Computed values

[r²SCAN + transition-state theory with a kT/h prefactor] a C dangling bond (backed by three Si) near the interface of SiO2 on the polar faces of 4H-SiC, 0.8 Å into the 4H-SiC from interface 2, the C face, (000-1), of 4H-SiC against SiO2, total charge +1, reaction: C-F → bare C + F in a nearby bond (remark: one path at one site in one model; not checked against measurements): log₁₀(k_r / s⁻¹) at 125 °C = 10.1, log₁₀(k_r / s⁻¹) at 400 °C = 11.5